Simulation summary

When C on N's site next to C on N's site in h-BN (P63/mmc) (at the measured lattice, charge +1, spin 1/2, about C2v symmetry, nucleus: B with 2 N at 1.42 to 1.44 Å and 1 C at 1.54 Å, 1.54 Å from the atom with the most spin, mean of 2 alike) is calculated with PBEsol on HSE06 geometries, the a<sub>iso</sub>(¹¹B) is -8.20 MHz, the b(¹¹B) (A∥ = a + 2b) is 0.54 MHz, the e²qQ/h for ¹¹B is 3.93 MHz and the site spin magnetisation (Voronoi-cell integration) is 0.004 electrons.